Relaxed structures from a DFT study of Ge on Al's site at the Sb core of the 30° Shockley partial in AlSb (F-43m)

They can include metastable forms and reference structures, such as a clean host or a free molecule. Learned potentials proposed many of the starting structures, and made any amorphous part.

The defect in the dipole's cell (Al287GeSb288, charge -2, net moment 1 μB), relaxed in r2SCAN:
576
Lattice="23.3494 -21.4254 1.0394 22.1577 21.4254 -0.9375 0 0 17.4789" pbc="T T T"
Sb 13.615 10.25 -0.415
Al 16.155 11.128 -0.271
Al 31.302 11.176 -0.311
Sb 18.721 6.677 -0.223
Sb 26.312 6.677 -0.179
Al 21.25 7.561 -0.181
Al 28.826 7.572 -0.233
Sb 21.233 10.238 -0.192
Sb 28.799 10.246 -0.23
Al 23.759 11.13 -0.181
Sb 16.187 13.811 -0.238
Al 18.727 14.696 -0.155
Al 26.296 14.708 -0.161
Al 26.381 4.003 -0.123
Sb 23.773 13.807 -0.137
Sb 18.796 17.372 -0.059
Sb 26.342 17.383 -0.073
Al 21.337 18.28 -0.029
Sb 13.999 -0.475 0.055
Al 16.477 0.459 0.1
Al 29.271 -3.115 0.247
Al 14.107 -3.139 0.334
Sb 34.467 -3.907 0.412
Al 34.448 -6.613 0.515
Al 11.662 -6.715 0.57
Sb 11.633 -4.06 0.643
Sb 9.143 -7.593 0.675
Al 6.705 -3.128 0.811
Al 37.029 -3.066 0.91
Sb 6.852 -0.448 0.969
Al 4.368 0.461 1.064
Sb 44.89 -0.464 1.17
Al 42.396 0.446 1.236
Ge 11.699 0.336 1.287
Sb 4.614 3.137 1.317
Sb 37.194 -0.405 1.37
Al 7.174 4.019 1.39
Sb 7.238 6.7 1.479
Al 37.578 4.082 1.62
Sb 12.303 3.037 1.657
Sb 37.62 6.743 1.661
Al 9.794 7.544 1.669
Al 12.344 11.168 1.746
Sb 35.07 3.262 1.812
Sb 14.872 6.61 1.843
Al 32.585 7.63 1.811
Sb 32.57 10.288 1.843
Al 14.882 3.898 1.919
Sb 30.093 6.684 1.941
Al 17.408 7.531 1.945
Sb 17.418 10.219 1.926
Al 30.155 4.009 2.003
Sb 22.523 6.671 2.01
Al 25.044 7.561 2.006
Sb 25.018 10.235 2
Al 19.952 11.115 1.989
Al 27.537 11.131 1.964
Sb 19.979 13.796 2.032
Sb 27.539 13.802 2.009
Sb 32.742 -0.45 2.117
Sb 20.068 3.107 2.052
Sb 27.65 3.111 2.065
Al 22.586 3.996 2.071
Al 22.509 14.696 2.055
Sb 22.568 17.373 2.149
Al 25.096 18.286 2.131
Sb 25.303 -0.457 2.211
Al 20.233 0.435 2.221
Al 27.811 0.438 2.175
Sb 17.741 -0.458 2.284
Sb 20.399 -18.299 2.399
Al 22.921 -17.394 2.36
Sb 22.994 -14.717 2.442
Al 25.523 -13.824 2.447
Al 22.991 -6.688 2.446
Sb 22.93 -4.015 2.372
Al 17.864 -3.13 2.399
Al 25.449 -3.128 2.375
Al 17.974 -13.806 2.509
Sb 17.98 -11.137 2.538
Sb 25.549 -11.146 2.478
Al 28.082 -10.259 2.521
Al 20.496 -10.248 2.486
Sb 20.473 -7.576 2.468
Sb 28.075 -7.58 2.493
Sb 15.37 -4.031 2.52
Sb 30.566 -4.008 2.473
Al 33.093 -3.074 2.527
Al 15.428 -6.694 2.554
Al 30.607 -6.686 2.571
Al 35.055 0.723 2.619
Sb 33.166 -11.179 2.671
Al 12.94 -10.279 2.673
Sb 12.932 -7.625 2.712
Sb 35.718 -7.557 2.732
Al 7.893 -6.715 2.881
Al 10.414 -3.108 2.882
Al 38.268 -6.704 2.976
Sb 7.919 -4.056 2.968
Sb 38.327 -4.023 3.07
Al 40.891 -3.146 3.173
Sb 3.089 -0.456 3.226
Al 8.146 0.4 3.188
Al 0.597 0.454 3.291
Sb 41.148 -0.476 3.403
Al 38.652 0.399 3.508
Sb 10.566 -0.551 3.609
Sb 8.432 3.074 3.568
Sb 38.799 3.1 3.754
Al 11.035 3.826 3.863
Sb 11.064 6.56 3.866
Al 36.367 7.617 3.866
Al 33.866 4.184 4.008
Sb 33.827 6.823 4.002
Al 13.588 7.519 3.999
Sb 13.606 10.225 3.952
Sb 16.23 3.036 4.138
Sb 18.708 6.653 4.14
Al 28.829 7.568 4.132
Sb 28.796 10.237 4.136
Al 16.143 11.121 4.097
Al 31.308 11.14 4.052
Sb 16.173 13.809 4.134
Sb 31.424 3.111 4.175
Al 18.745 3.971 4.207
Al 26.379 3.998 4.243
Sb 26.315 6.671 4.187
Al 21.237 7.547 4.185
Sb 21.224 10.225 4.175
Al 23.75 11.121 4.187
Sb 23.764 13.797 4.23
Al 18.714 14.692 4.219
Al 26.286 14.698 4.206
Sb 13.926 -0.526 4.348
Al 31.52 0.415 4.326
Sb 23.87 3.106 4.264
Sb 18.774 17.371 4.322
Sb 26.329 17.373 4.295
Al 21.313 18.279 4.346
Sb 21.536 -0.456 4.404
Sb 29.022 -0.458 4.405
Al 24.035 0.435 4.386
Sb 24.162 -18.292 4.539
Al 26.702 -17.389 4.548
Al 21.655 -3.127 4.547
Al 16.401 0.349 4.463
Al 19.144 -17.402 4.6
Sb 26.781 -14.71 4.633
Al 21.733 -13.824 4.635
Sb 24.261 -7.58 4.64
Sb 19.15 -4.021 4.584
Sb 26.732 -4.021 4.582
Al 29.256 -3.12 4.623
Sb 19.214 -14.723 4.677
Al 29.324 -13.826 4.698
Sb 21.752 -11.147 4.667
Sb 29.359 -11.14 4.72
Al 16.722 -10.255 4.735
Al 24.276 -10.256 4.66
Sb 16.702 -7.592 4.724
Al 19.209 -6.689 4.656
Al 26.788 -6.695 4.664
Al 14.146 -3.114 4.741
Sb 14.213 -11.155 4.834
Al 31.902 -10.254 4.832
Sb 31.917 -7.556 4.78
Sb 34.484 -3.906 4.776
Al 11.676 -6.78 4.929
Al 34.452 -6.614 4.881
Sb 9.146 -7.627 5.037
Sb 11.683 -4.144 4.966
Al 6.689 -3.139 5.174
Al 35.113 0.721 5.234
Al 37.067 -3.099 5.259
Sb 6.803 -0.457 5.333
Al 4.333 0.464 5.433
Sb 44.825 -0.462 5.561
Al 42.327 0.445 5.64
Sb 37.425 -0.473 5.719
Sb 4.609 3.136 5.689
Al 7.177 4.002 5.747
Sb 7.238 6.686 5.848
Al 37.603 4.083 5.959
Sb 37.627 6.743 6.031
Al 9.798 7.522 6.017
Sb 12.39 2.972 6.122
Sb 35.112 3.237 6.136
Al 12.342 11.161 6.11
Sb 14.888 6.632 6.21
Al 32.578 7.631 6.217
Sb 32.568 10.284 6.23
Al 14.916 3.935 6.274
Al 30.145 4.01 6.342
Sb 30.086 6.684 6.312
Al 17.422 7.537 6.309
Sb 17.421 10.222 6.291
Al 27.53 11.113 6.332
Sb 20.071 3.105 6.409
Sb 27.642 3.11 6.435
Al 22.588 3.994 6.436
Sb 22.523 6.668 6.375
Al 25.043 7.555 6.371
Sb 25.011 10.227 6.367
Al 19.955 11.113 6.356
Sb 19.979 13.792 6.398
Sb 27.522 13.781 6.376
Al 22.507 14.692 6.422
Sb 32.958 -0.39 6.47
Sb 22.561 17.368 6.513
Al 25.084 18.282 6.494
Sb 17.805 -0.473 6.607
Sb 25.276 -0.461 6.601
Al 12.725 0.305 6.564
Al 20.28 0.437 6.581
Al 27.771 0.437 6.575
Al 22.905 -17.392 6.734
Sb 22.929 -4.018 6.747
Al 25.445 -3.13 6.748
Sb 20.38 -18.299 6.774
Sb 22.985 -14.714 6.814
Al 25.515 -13.818 6.818
Sb 25.547 -11.139 6.849
Sb 20.473 -7.578 6.844
Al 22.99 -6.69 6.82
Sb 30.59 -3.985 6.838
Al 17.895 -3.14 6.777
Al 17.979 -13.805 6.877
Sb 17.981 -11.138 6.913
Al 28.082 -10.25 6.893
Al 20.496 -10.249 6.859
Sb 28.082 -7.569 6.863
Al 15.449 -6.737 6.931
Al 30.618 -6.67 6.938
Sb 15.416 -4.083 6.876
Al 33.122 -3.04 6.884
Sb 33.167 -11.197 7.032
Al 12.95 -10.321 7.044
Sb 12.957 -7.68 7.066
Sb 35.712 -7.561 7.102
Al 7.878 -6.758 7.237
Al 10.408 -3.312 7.17
Sb 7.878 -4.104 7.328
Al 38.259 -6.703 7.355
Sb 38.306 -4.019 7.467
Al 40.867 -3.137 7.556
Sb 10.406 -0.68 7.619
Sb 3.059 -0.459 7.585
Al 8.014 0.45 7.552
Al 0.584 0.458 7.648
Sb 41.054 -0.459 7.823
Sb 8.462 3.091 7.937
Al 38.551 0.475 7.966
Sb 38.78 3.151 8.142
Al 11.071 3.884 8.237
Sb 11.065 6.598 8.24
Al 36.368 7.603 8.245
Sb 13.61 10.236 8.32
Al 33.864 4.059 8.353
Sb 33.852 6.729 8.364
Al 13.6 7.535 8.364
Al 31.299 11.151 8.424
Sb 16.267 3.093 8.501
Sb 31.388 3.136 8.536
Sb 18.724 6.673 8.509
Al 28.824 7.561 8.506
Sb 21.229 10.234 8.545
Sb 28.794 10.231 8.507
Al 16.151 11.121 8.465
Sb 16.182 13.805 8.5
Al 31.604 0.474 8.615
Sb 23.869 3.107 8.635
Al 18.786 3.995 8.575
Al 26.38 4 8.616
Sb 26.309 6.672 8.559
Al 21.251 7.558 8.554
Al 23.755 11.124 8.557
Sb 23.762 13.799 8.6
Al 18.722 14.692 8.584
Al 26.283 14.695 8.572
Sb 29.096 -0.447 8.743
Sb 18.787 17.369 8.682
Sb 26.315 17.369 8.658
Al 21.325 18.277 8.716
Sb 14.097 -0.5 8.771
Sb 21.523 -0.457 8.795
Al 16.555 0.43 8.764
Al 24.02 0.436 8.776
Sb 24.159 -18.289 8.906
Al 26.699 -17.384 8.915
Al 21.66 -3.128 8.926
Al 19.141 -17.394 8.98
Sb 26.779 -14.707 9.001
Al 21.73 -13.821 9.009
Sb 21.753 -11.144 9.04
Al 24.277 -10.252 9.032
Sb 24.265 -7.576 9.011
Al 19.209 -6.697 9.036
Al 26.793 -6.687 9.033
Sb 19.157 -4.027 8.969
Sb 26.741 -4.011 8.951
Al 14.15 -3.169 9.037
Al 29.268 -3.113 8.986
Sb 19.21 -14.716 9.053
Al 29.325 -13.832 9.064
Sb 29.358 -11.145 9.087
Al 16.719 -10.27 9.117
Sb 16.703 -7.607 9.115
Sb 31.913 -7.561 9.146
Sb 34.466 -3.909 9.15
Sb 14.204 -11.162 9.228
Al 31.902 -10.261 9.191
Al 11.697 -6.849 9.267
Al 34.446 -6.615 9.251
Sb 11.712 -4.223 9.277
Sb 9.145 -7.623 9.402
Al 6.669 -3.144 9.53
Al 37.028 -3.066 9.649
Sb 6.721 -0.454 9.698
Al 4.267 0.477 9.795
Sb 44.865 -0.467 9.93
Al 42.377 0.446 9.986
Sb 37.196 -0.406 10.112
Sb 4.61 3.141 10.055
Al 7.19 3.996 10.12
Sb 7.239 6.684 10.217
Al 37.578 4.081 10.368
Sb 37.62 6.742 10.418
Al 9.795 7.539 10.391
Sb 12.437 3.065 10.496
Al 12.344 11.168 10.479
Sb 35.069 3.262 10.555
Al 14.964 3.989 10.648
Sb 14.909 6.673 10.579
Al 32.586 7.629 10.553
Sb 32.57 10.288 10.586
Sb 10.416 -0.661 10.677
Al 30.155 4.009 10.745
Sb 22.527 6.673 10.748
Sb 30.093 6.685 10.683
Al 17.443 7.561 10.68
Al 25.046 7.561 10.745
Sb 17.431 10.242 10.664
Sb 25.018 10.235 10.738
Al 19.964 11.127 10.728
Al 27.537 11.125 10.7
Sb 27.534 13.795 10.74
Sb 20.076 3.112 10.786
Sb 27.65 3.112 10.806
Al 22.594 3.999 10.808
Sb 19.984 13.805 10.772
Al 22.514 14.699 10.796
Sb 32.743 -0.449 10.857
Al 12.809 0.425 10.881
Al 27.813 0.439 10.921
Sb 22.57 17.375 10.89
Al 25.098 18.285 10.87
Sb 17.759 -0.456 11.001
Sb 25.306 -0.455 10.964
Al 20.253 0.442 10.963
Sb 20.39 -18.299 11.141
Al 22.91 -17.39 11.103
Sb 22.936 -4.015 11.122
Al 17.884 -3.128 11.144
Al 25.454 -3.126 11.12
Sb 22.988 -14.714 11.183
Al 25.515 -13.819 11.188
Sb 25.546 -11.142 11.218
Al 20.497 -10.249 11.233
Sb 20.477 -7.578 11.221
Sb 28.073 -7.576 11.231
Al 22.994 -6.688 11.193
Sb 15.388 -4.041 11.238
Sb 30.566 -4.005 11.21
Al 17.975 -13.809 11.257
Sb 17.982 -11.142 11.293
Al 28.078 -10.254 11.259
Al 15.43 -6.709 11.296
Al 30.606 -6.683 11.304
Al 33.093 -3.074 11.266
Sb 33.166 -11.183 11.4
Al 12.941 -10.281 11.432
Al 10.418 -3.238 11.389
Al 35.057 0.722 11.36
Sb 12.929 -7.623 11.476
Sb 35.717 -7.557 11.468
Al 7.889 -6.736 11.602
Al 38.267 -6.704 11.714
Sb 7.904 -4.076 11.672
Sb 38.326 -4.024 11.81
Al 8.197 0.438 11.776
Al 40.89 -3.147 11.916
Sb 3.077 -0.457 11.985
Al 0.587 0.455 12.046
Sb 41.145 -0.478 12.156
Al 38.65 0.396 12.255
Sb 8.506 3.083 12.293
Sb 38.8 3.096 12.499
Al 11.091 3.919 12.618
Sb 11.073 6.627 12.607
Al 36.363 7.634 12.619
Al 33.867 4.189 12.75
Sb 33.827 6.828 12.746
Al 13.609 7.554 12.738
Sb 13.614 10.252 12.691
Al 16.155 11.136 12.837
Al 31.315 11.161 12.792
Sb 16.261 3.115 12.883
Sb 31.425 3.114 12.917
Sb 18.727 6.678 12.882
Sb 26.318 6.678 12.928
Al 21.255 7.562 12.926
Al 28.832 7.579 12.873
Sb 21.237 10.239 12.915
Sb 28.803 10.251 12.876
Al 23.763 11.132 12.928
Sb 16.18 13.821 12.875
Al 26.303 14.709 12.943
Sb 23.869 3.111 13.007
Al 18.789 4.001 12.953
Al 26.38 4.002 12.985
Sb 23.779 13.809 12.969
Al 18.722 14.699 12.96
Sb 26.358 17.386 13.026
Sb 13.96 -0.475 13.135
Sb 29.026 -0.456 13.148
Al 16.455 0.449 13.148
Al 24.026 0.439 13.136
Al 31.523 0.417 13.067
Sb 18.783 17.376 13.064
Al 21.324 18.281 13.091
Sb 21.519 -0.451 13.162
Sb 24.161 -18.29 13.276
Al 19.143 -17.404 13.345
Al 26.701 -17.388 13.284
Sb 19.144 -4.012 13.338
Sb 26.736 -4.02 13.326
Al 21.654 -3.122 13.293
Sb 19.216 -14.725 13.423
Sb 26.779 -14.708 13.371
Al 21.733 -13.825 13.379
Al 29.32 -13.822 13.427
Sb 21.755 -11.149 13.412
Al 24.278 -10.256 13.403
Sb 24.265 -7.58 13.383
Al 19.205 -6.684 13.403
Al 26.791 -6.694 13.405
Al 14.109 -3.14 13.407
Al 29.26 -3.12 13.364
Sb 29.358 -11.136 13.452
Al 16.718 -10.246 13.484
Sb 16.694 -7.579 13.478
Sb 31.916 -7.548 13.512
Sb 34.484 -3.905 13.515
Sb 14.206 -11.133 13.602
Al 31.899 -10.242 13.555
Al 11.646 -6.667 13.643
Al 34.454 -6.612 13.618
Sb 11.601 -3.982 13.662
Sb 9.146 -7.598 13.773
Al 6.728 -3.133 13.903
Al 37.067 -3.101 13.999
Sb 6.957 -0.451 14.006
Al 35.113 0.722 13.975
Al 4.439 0.454 14.126
Sb 44.837 -0.462 14.32
Al 42.336 0.444 14.39
Sb 4.63 3.132 14.411
Sb 37.422 -0.475 14.463
Al 7.19 4.01 14.463
Sb 7.242 6.697 14.568
Al 37.603 4.083 14.7
Al 9.785 7.58 14.742
Sb 37.63 6.743 14.771
Sb 12.411 3.088 14.878
Sb 35.113 3.238 14.877
Al 12.347 11.175 14.852
Al 14.944 3.998 15.028
Sb 14.906 6.681 14.954
Al 32.581 7.649 14.957
Sb 17.433 10.244 15.032
Sb 32.567 10.308 14.973
Al 30.146 4.019 15.082
Sb 22.527 6.674 15.119
Sb 30.09 6.696 15.053
Al 17.442 7.563 15.053
Al 25.048 7.564 15.113
Sb 25.022 10.239 15.109
Al 19.968 11.128 15.097
Al 27.541 11.135 15.073
Sb 19.993 13.805 15.138
Sb 27.543 13.808 15.117
Sb 32.96 -0.39 15.211
Sb 20.071 3.112 15.162
Sb 27.644 3.114 15.176
Al 22.592 3.998 15.182
Al 22.523 14.703 15.163
Al 25.12 18.292 15.234
Sb 25.275 -0.459 15.343
Al 12.737 0.442 15.295
Al 20.221 0.439 15.323
Al 27.772 0.441 15.316
Sb 22.589 17.379 15.252
Sb 17.707 -0.445 15.369
Sb 20.386 -18.301 15.515
Al 22.911 -17.394 15.475
Sb 22.928 -4.016 15.489
Al 17.861 -3.117 15.511
Al 25.446 -3.129 15.489
Sb 22.99 -14.717 15.555
Al 17.98 -13.802 15.619
Al 25.52 -13.819 15.56
Sb 25.552 -11.141 15.589
Al 28.085 -10.25 15.631
Al 20.498 -10.247 15.599
Sb 20.473 -7.576 15.585
Sb 28.086 -7.57 15.602
Al 22.991 -6.688 15.56
Sb 15.36 -4.017 15.608
Sb 30.593 -3.986 15.578
Al 33.124 -3.04 15.624
Sb 17.982 -11.134 15.654
Al 15.419 -6.687 15.662
Al 30.621 -6.671 15.677
Sb 33.162 -11.154 15.762
Al 12.927 -10.233 15.787
Sb 12.902 -7.563 15.815
Sb 35.716 -7.551 15.843
Al 7.899 -6.714 15.983
Al 10.423 -3.145 15.961
Al 38.263 -6.698 16.097
Sb 7.918 -4.051 16.074
Sb 38.31 -4.016 16.207
Al 40.871 -3.136 16.296
Sb 10.491 -0.504 16.309
Sb 3.158 -0.449 16.308
Al 8.084 0.507 16.278
Al 0.654 0.452 16.379
Sb 41.055 -0.459 16.565
Al 38.551 0.474 16.706
Sb 8.447 3.151 16.67
Sb 38.784 3.149 16.879
Al 11.029 4.003 16.96
Sb 11.049 6.686 16.955
Al 36.363 7.62 16.972
Al 33.865 4.064 17.09
Sb 33.852 6.735 17.1
Al 13.601 7.552 17.114
Sb 16.253 3.113 17.253
Sb 31.389 3.139 17.273
Al 18.779 4.001 17.328
Al 31.605 0.476 17.353
Sb 23.868 3.109 17.379
Sb 21.497 -0.454 17.523
Sb 29.099 -0.448 17.48
Al 24.002 0.436 17.508
Sb 24.177 -18.293 17.64
Al 26.717 -17.395 17.648
Al 19.145 -17.395 17.719
Sb 26.789 -14.715 17.737
Al 21.734 -13.822 17.747
Sb 24.269 -7.577 17.749
Sb 19.135 -4.017 17.696
Sb 26.744 -4.013 17.69
Al 21.644 -3.125 17.658
Sb 19.215 -14.718 17.79
Al 29.331 -13.832 17.797
Sb 21.758 -11.146 17.778
Sb 29.361 -11.145 17.824
Al 24.281 -10.253 17.771
Al 16.712 -10.25 17.845
Sb 16.685 -7.582 17.837
Al 19.197 -6.687 17.765
Al 26.796 -6.689 17.772
Sb 14.196 -11.139 17.943
Al 31.902 -10.254 17.938
Sb 31.914 -7.557 17.89
